First-principles data

At the LAK on r2SCAN geometries level, an O atom (bonded to 1 In and 3 Zn; 3.71 Å from the defect) at an O vacancy (charge 0; the missing O was bonded to 2 In and 2 Zn; nearest metals In at 1.4 Å, Zn at 2.1 Å, In at 2.7 Å, Zn at 3.2 Å and Zn at 3.3 Å) in amorphous In-Zn-O with In:Zn = 1:3 (remark: such values missed their lab check; a learned potential made the glass; includes a lasting rearrangement of the glass; the sign means little, as η is near 1) shows a ¹⁷O QCC (C_Q) of -1.42 MHz.
According to PBE0-D3(BJ), the gas-phase reaction CH2CHNH2 → CH2CNH + H2 (remark: not checked against measurements) has an enthalpy change for the reaction at 298 K of 142.0 kJ mol⁻¹ and a reaction entropy at 298 K and 1 bar of 114 J/(mol K).
At the r2SCAN ΔSCF level, a Zn-on-In antisite defect in InGaZnO4 (indium gallium zinc oxide) in P2/m, #10 (Ga and Zn ordered in rows, charge -1, on the In site with 6 O at 2.15 to 2.21 Å, atom: In with 6 O at 2.16 to 2.24 Å, 3.2 Å from the defect) (remark: such values missed their lab check, which had only other elements) shows an In 3d binding energy shift with respect to the corresponding site in the pristine bulk of -0.38 eV, an In 3d core-level shift with respect to the site-averaged pristine bulk value of -0.35 eV, an initial-state contribution to the In 3d core-level shift relative to the same site in the perfect crystal of -0.38 eV and a final-state relaxation contribution to the In 3d BE shift from the perfect-lattice value at the same site of 0.00 eV.
At the harmonic transition-state theory on optB88-vdW//rev-vdW-DF2 level, the reaction Al(EtCp)(CH3)* → Al(EtCp)* + CH3* on Al/Ni-terminated NiAl(110) (remark: the same calculation in rev-vdW-DF2 missed its lab check on barriers) shows a log10(k_1/s⁻¹), forward step, T = 200 °C of 8.3, a log10(k_1/s⁻¹), forward step, T = 300 °C of 9.0, a log10(k_1/s⁻¹), forward step, T = 400 °C of 9.4 and a log10(k_rev/s⁻¹) at 300 °C, per site at unit coverages of 10.6.